DFT results

With transition-state theory on r²SCAN+rVV10, we obtain for the reaction Ru(tmm)(CO)3 → Ru(tmm)(CO)2* + CO* (Ru(tmm)(CO)3 = tricarbonyl(trimethylenemethane)ruthenium) at a full inhibitor layer of butanoic acid (bound by nPrCOOH → C4H7O2* + ½ H2; 5.6 per nm²) on bare TiN(100) (1.78 nm² cell, gas at 10 Pa) (remark: not checked against measurements; from a constrained structure, not a true saddle; with estimated vibrations) a log10 of the reaction probability per impingement at T = 250 °C of -47.4.